## K2Mg2Si2O7 (P-31m, trigonal), under 1.5 GPa
DFT (PBEsol) results
calculated minimum vertical band gap: 5.213 eV

## full-Heusler MnCo2Ge, (001) biaxial strain, ε = -3%
PBEsol+DMFT results
largest lasting magnetic moment of any d shell in the paramagnetic regime: 3.303 μ_B
largest equal-time local magnetic moment of any d shell: 3.503 μ_B

## intermetallic ScRhIn5 (P4/mmm, tetragonal)
PET-OMAD-S (machine-learned potential) results
elastic constant C44: 36.70 GPa
Poisson's ratio (Hill): 0.315
polycrystalline longitudinal elastic wave velocity vl: 3.938 km s⁻¹
aggregate shear-wave velocity VS: 2.048 km s⁻¹
θD from the mean sound velocity: 246.2 K

## hexagonal-diamond germanium (P63/mmc, hexagonal), relaxed from the hexagonal diamond structure
DFT (PBEsol) results
calculated band gap: 0.00 eV

## Mg2Cd2SeS3 (P1, triclinic)
HSE06 hybrid DFT results
calculated band gap: 2.74 eV

## ZrPtSSe3 (P3m1, trigonal)
rVV10 results
calculated band gap: 0.00 eV

## Ba2ScAsS6 (Fm-3m, cubic)
vdW-DF2 results
density of states within about 0.4 eV of the Fermi energy: 0.904 states/eV per atom

## Sc2Ga3N5 (scandium gallium nitride) (Imm2, orthorhombic), fixed Sc2Al3N5 cell
DFT (PBEsol) results
remark: without LO-TO splitting
top zone-centre optical mode: 717 cm⁻¹